According to TM, a nanosheet of ZrVSe<sub>4</sub> (space group P2/m) (2 layers thick) has a net moment of 0.18 μB per atom. According to r²SCAN+D3(BJ), a sheet of NbW3S8 (space group Pm) (2 layers) has a work function of 5.93 eV.